We ran HSEsol on KMoBr$_{6}$ [R$\bar{3}$m] and found that its calculated E$_{gap}$ is 0.93 eV.
We ran HSE06@PBE on Ba$_{2}$TlPCl$_{2}$ [P$\bar{6}$m2] (+3% biaxial strain parallel to (0001)) and found that its calculated E$_{g}$^dir is 1.096 eV.
We ran PET-MAD-S 1.6 (machine-learned potential) on MoPt$_{4}$ [I4/m] (+1.2% biaxial strain parallel to (001)) and found that its atomic volume is 15.4 Å³ per atom.
When MnAu$_{5}$ [C2/m] is calculated with PET-OMat-S (machine-learned potential), the bulk modulus is 127 GPa.